Calculated properties

compound; space group; case; theory; remark; result
La2Rh3PdGa4; C222; Sn substituting for Ga (site 1 of 3), 1 in 12; r²SCAN; doubtful: it includes the strain energy of another functional's geometry; substitution energy 0.26 eV
rhombohedral magnesium tin arsenide MgSn₂As₂(11-20) slab; R-3m, no. 166; 4.0 Å thin film; GGA-PBEsol; -; D(E) averaged from about 0.2 eV below to about 0.2 eV above E_F 0.453 states/eV per atom
rhombohedral intermetallic Ba₂PtCuZn₆(10-10) slab; R-3m, no. 166; 7.6 Å thin film; HSE; -; workfunction 2.86 eV
Ti2InN; P63/mmc; (10-10) surface, 7.9 Å film; r²SCAN; -; workfunction 3.72 eV
orthorhombic intermetallic SrCd₂(1 1 0) slab; Imma, no. 74; 8.5 Å thin film; DFT-LDA; doubtful: it includes the strain energy of another functional's geometry; specific surface energy 0.84 J/m²
Bi4SeS2Te3; Pm; -; PET-MAD-S 1.6+D3(BJ) (machine-learned potential); -; ΔH_f -0.40 eV per atom
monoclinic silver manganese chromium sulfide Ag₂MnCr₂S₆(1 1 0) slab; C2/m, no. 12; 10.1 Å thin film; HSE; -; total magnetic moment per atom 0.82 μB/atom
tetragonal copper titanium indium selenide CuTi₄InSe₈; I-4m2, no. 119; neutral vacancy on the selenium sublattice (next to 1 Cu and 3 Ti), 28-site supercell; r²SCAN; -; "D(E) averaged from about 0.4 eV below to about 0.4 eV above E_F 0.334 states/eV per atom; degree of spin polarisation around E_F 81.63 %; total magnetization of the cell 7.911 Bohr magnetons; maximum local spin moment 0.926 Bohr magnetons"
tetragonal intermetallic ScZnGa₅; P4/mmm, no. 123; neutral boron in an interstitial position, 28-atom supercell, elemental reference states; GGA-PBEsol; doubtful: two programs disagree under PBEsol; formation energy E_f 1.17 eV
tetragonal intermetallic Hf₃Ru₂Ir; P4/mmm, no. 123; neutral ruthenium-on-iridium antisite defect, 24-site supercell; revTPSS; -; D(E) averaged from about 0.4 eV below to about 0.4 eV above E_F 0.506 states/eV per atom
tetragonal LaMn₂BSi₂; P4/mmm, no. 123; substitutional gallium on the boron site, substituted fraction x = 1/4; HSE; doubtful: the cells may be in different spin or electronic states, so their differences needn't come from the stated change; "degree of spin polarisation around E_F 8.03 %; total magnetization of the cell 23.55 Bohr magnetons; maximum local spin moment 3.360 Bohr magnetons"
tetragonal intermetallic Zr₄Ti₄Cu₃Ag; I4mm, no. 107; -; r²SCAN; -; "D(E) averaged from about 0.4 eV below to about 0.4 eV above E_F 0.840 states/eV per atom; maximum phonon frequency at Γ (simulation cell) 284.1 cm^-1"
tetragonal intermetallic Ti₃Ru₂Cu(1 1 0) slab; P4/mmm, no. 123; 8.6 Å thin film; vdW-DF3-opt2; -; D(E) averaged from about 0.2 eV below to about 0.2 eV above E_F 0.965 states/eV per atom
Ag3Cu2; I4/mmm; -; optPBE-vdW; doubtful: it includes the strain energy of another functional's geometry; ΔH_f 0.06 eV per atom
CaLaCo4As4; P4/mmm; (101) surface, 7.4 Å film; GGA-PBEsol; -; total magnetic moment per atom 0.00 μB/atom
Cs2TcBr4I2; I4/mmm; (101) surface, 12.4 Å film; r²SCAN; -; specific surface energy 0.09 J/m²
Ra2IBr7; P1; -; HSE; doubtful: it includes the strain energy of another functional's geometry; ΔH_f -1.47 eV per atom
monoclinic intermetallic Pd₇Cu₅; C2/m, no. 12; -; r²SCAN; -; "lattice parameter along the a axis 7.276 Å; cell length b 4.293 Å; c 10.46 Å; theoretical density 10.81 g/cm^3; average nearest-neighbour interatomic distance 2.539 Å; cell angle beta (conventional cell) 91.71 deg"
trigonal intermetallic BaLaAu₂Sn₂(11-20) slab; P-3m1, no. 164; 7.2 Å thin film; r²SCAN; -; workfunction 3.65 eV
cubic intermetallic Ca₂PtAu; Fm-3m, no. 225; neutral gold-on-platinum antisite defect, 32-atom supercell, elemental reference states; HSE; doubtful: it includes the strain energy of another functional's geometry; formation energy E_f 0.50 eV
β-CuCNS; R3m, no. 160; substitutional aluminum on the copper site, substituted fraction x = 1/8; r²SCAN+SOC; -; substitution energy 1.89 eV
trigonal magnesium zinc sulfide MgZn₇S₈; P3m1, no. 156; neutral vacancy on the zinc sublattice (site 1 of 3), 32-atom supercell, elemental reference states; GGA-PBEsol; -; formation energy E_f 4.17 eV
In4GaP2As3; C2; Cd substituting for In (next to 3 As and 1 P), 1 in 12; GGA-PBEsol; -; substitution energy 0.86 eV
Mg2NF; I41/amd; (110) surface, 4.4 Å film; GGA-PBEsol; -; specific surface energy 2.36 J/m²
Ba3FeSn2O9; P-3m1; Y substituting for Ba (site 2 of 2), 1 in 9; PBEsol+DMFT; -; "maximum long-time d-shell magnetic moment in the paramagnetic phase 4.613 Bohr magnetons; max. d-shell μ_inst 4.650 Bohr magnetons"
trigonal intermetallic YCuZn; P31m, no. 157; substitutional cadmium on the zinc site, substituted fraction x = 1/9; HISS; -; D(E) averaged from about 0.4 eV below to about 0.4 eV above E_F 0.552 states/eV per atom
RaTe; Fm-3m; -; HSEsol+SOC; -; "polycrystalline longitudinal sound velocity 2.879 km s⁻¹; transverse sound velocity v_t of the polycrystalline aggregate 1.611 km s⁻¹; Debye temperature from elastic constants 149.3 K"
tetragonal zircon BiVO₄(1 0 0) slab; -; 7.3 Å thin film; HSE; -; CBM depth below vacuum 3.75 eV
rhombohedral GaGeSe; R-3m, no. 166; two-dimensional crystal, 1 monolayer; HSE06+D3; -; cleavage energy E_cl 0.20 J/m²
tetragonal copper zinc gallium telluride Cu₂ZnGaTe₄; I-42m, no. 121; neutral vacancy on the copper sublattice, 32-site supercell; r²SCAN; -; "average outward displacement of the defect's nearest neighbors -0.087 Å; maximum host-atom displacement 0.088 Å"
monoclinic intermetallic Ti₇CuAl₆; P2/m, no. 10; neutral oxygen in an interstitial position, 28-site supercell; OFR2; -; D(E) averaged from about 0.4 eV below to about 0.4 eV above E_F 0.834 states/eV per atom
magnesium copper selenide MgCu₂Se₂; -; thin film exposing the (11-20) face, approximately 8 Å thick, indexed in the ordered unit cell, with Te on the outermost Se sites; HSE; -; CBM depth below vacuum 3.39 eV